Computed values

Task: estimate the DFT (PBEsol) result for TiCu3Al8 [C222].
Answer: lattice constant a 5.040 Å, lattice constant b 8.880 Å, lattice constant c 8.316 Å, density 4.054 g/cm³ and mean distance to the nearest neighbour 2.554 Å

Task: estimate the DFT (PBEsol) result for MnP-type GeNi (+0.8% uniaxial strain along [100]).
Answer: density of states within about 0.2 eV of the Fermi level 0.299 states/eV per atom, energy relative to the unstrained cell 0.306 meV/atom and uniaxial stress, positive in tension 1.222 GPa

Q: What does PBE+U give for MnNa5O6Sb [P-31c]?
A: The formation energy is -1.7 eV per atom.

Measurements on GaInP2 (phase not stated) find a band gap of 1.83 eV (p-type layer in tandem cell).
Task: estimate the GW (G0W0@LDA) result for CuAu-ordered GaInP2 (at 1.5 GPa).
Answer: calculated band gap 1.6 eV

Task: estimate the DFT (PBEsol) result for AsBaY [I4/mmm] (remark: without LO-TO splitting).
Answer: highest zone-center phonon 193 cm⁻¹

Q: What does WC give for a sheet of SnS2?
A: The hole mass (harmonic mean over directions) is 0.447 m_e.

Q: What does r2SCAN meta-GGA give for Ca3Mn2O5 [Immm]?
A: The largest spin moment on one atom is 3.520 μB.

Q: What does DFT (PBEsol) give for CHf4Mo4N7 [Amm2] (at 5 GPa)?
A: The density of states within about 0.4 eV of the Fermi level is 0.427 states/eV per atom.